At the GGA-PBEsol level, ordered K₀.₅Li₀.₅TaO₃ (#146) shows a static k value of 12.8. According to GGA-PBE, B₁₃Ge₂ (#166) has a minimum optical phonon frequency ω_min at the Γ point (imaginary modes negative) of -225.1 cm-1.